{"formula": "bilayer ZrSe2 in antiparallel alignment as it slides from the AbC AcB to the AbC BaC configuration", "case": "at +2% biaxial strain, sites lettered from the bottom, anions in capitals", "xc": "r2SCAN+rVV10", "remark": "not checked against measurements", "peak interlayer shear stress τ_max [MPa]": 236, "single-layer 2D elastic constant C11 [N/m]": 63.9, "single-layer 2D elastic constant C12 [N/m]": 9.6}
{"formula": "five-coordinate site of α-AlF3(01-12)", "case": "reaction Al* + 3 F* + 2 H(Me2amd)(g) → Al vacancy + AlF(Me2amd)2(g) + 2 HF(g) (Me2amd = N,N'-dimethylacetamidinate) at a top Al atom (originally bonded to 5 F), 1.92 nm² cell", "xc": "rev-vdW-DF2//r2SCAN+rVV10", "remark": "r2SCAN+rVV10 missed its lab check on which materials etch", "overall reaction energy per atom removed [eV]": 5.00}